Calculated properties

PBEsol+U gives Pb2HfSnO6 (lead hafnium tin oxide) [Imm2] (in the Pb2HfTiO6 lattice) a theoretical minimum vertical band gap of 1.584 eV.
DFT-HSE06 gives MgLa2ZrO6 (magnesium lanthanum zirconium oxide) [R-3] (in the MgLa2TiO6 lattice) a theoretical minimum vertical band gap of 6.321 eV.